{"formula": "aqueous-phase [Ga(C7H4O3)(H2O)4]+", "case": "octahedral, singlet, ligand bound by 1 carboxyl O and 1 phenolic O; ligand, in any protonation state: salicylate", "xc": "B3LYP-D4/C-PCM with 12 explicit outer waters", "mean bond length from Ga to the ligand's carboxyl O [Å]": 1.930, "mean bond length from Ga to the ligand's phenolic O [Å]": 1.931, "mean bond length from Ga to water [Å]": 2.018, "number of hydrogen bonds donated to the outer waters": 8, "number of hydrogen bonds accepted from the outer waters": 4}